Simulation summary

Calculations on strontium orthoplumbate in P2_1/m with revPBE0 (remark: without LO-TO splitting) yield a top optical phonon of 656 cm-1. Calculations on Ca2AuPd in P4/mmm with HSE (remark: without LO-TO splitting) yield a top optical phonon of 198 cm-1. Calculations on gallium orthoniobate in F-43m with HSE (remark: without LO-TO splitting) yield a top optical phonon of 1049 cm-1. Calculations on InB2AsSb2 in P3m1 with HSE (remark: without LO-TO splitting) yield a top optical phonon of 640 cm-1. Calculations on Sr2GeSe4 in Ama2 ((001)-plane biaxial strain: -0.75%) with r²SCAN (remark: without LO-TO splitting) yield a top optical phonon of 286 cm-1. Calculations on RuZn2Ga in P6_3/mmc with GGA-PBEsol (remark: without LO-TO splitting) yield a top optical phonon of 272 cm-1. Calculations on CaLaCu in Cmcm (fixed CaLaNi cell) with GGA-PBEsol (remark: without LO-TO splitting) yield a top optical phonon of 173 cm-1. Measurements on Si (Fd-3m) at ambient pressure find a highest zone-centre phonon of 520 cm⁻¹ (Raman scattering). With SG4, we obtain for elemental silicon-III (8 GPa) (remark: without LO-TO splitting) a top optical phonon of 539 cm-1. With r²SCAN, we obtain for BaAsH in P2_1/m (remark: without LO-TO splitting) a top optical phonon of 1993 cm-1. Calculations on TeAsF in P3m1 with LDA (remark: without LO-TO splitting) yield a top optical phonon of 259 cm-1. With HSE, we obtain for MgHfPtZn in F-43m (+1.5% (001) biaxial strain, out-of-plane dimension fixed) (remark: without LO-TO splitting) a top optical phonon of 261 cm-1. Calculations on BeZn2S3 in Imm2 with GGA-PBEsol (remark: without LO-TO splitting) yield a top optical phonon of 545 cm-1. Calculations on Cr4Pd in Fmmm (fixed V4Pd cell) with PET-OMat-S (machine-learned potential) (remark: without LO-TO splitting) yield a top optical phonon of 248 cm-1. Calculations on Sn3Se4 in C2/m with GGA-PBEsol (remark: without LO-TO splitting) yield a top optical phonon of 189 cm-1. With GGA-PBEsol, we obtain for Ta3Rh5 in Amm2 (remark: without LO-TO splitting) a top optical phonon of 235 cm-1. Calculations on SrCaCu2As2 in P-3m1 with r²SCAN (remark: without LO-TO splitting) yield a top optical phonon of 223 cm-1.